First-principles data

Task: estimate the r2SCAN result for C-site Mg (Mg_C) in 4H-SiC (4H polytype, quasi-cubic (k) C site, charge +2, 2 unpaired electrons, Mg relaxed off the site).
Answer: shortest Mg–Si distance among the neighbors of Mg and of its initial site 2.28 Å, Mg–Si bond-stretching force constant (closest Si atom among the neighbours of Mg and of its original site) 11.6 eV/Å², interatomic distance from Mg to each of its 2nd to 4th nearest Si among the neighbours of Mg and of its original site 2.43 Å and Mg–Si stretching force constant for the 2nd to 4th nearest Si among the neighbors of Mg and of its initial site 7.8 eV/Å²

Q: What does HSE06 give for Ge-site Mg (Mg_Ge) in zinc blende GeSi (ordered model, charge -2)?
A: The Mg-Si bond length (4 nearest Si atoms) is 2.48 Å and the radial force constant k_r between Mg and each of its 4 nearest Si neighbours is 6.8 eV/Å².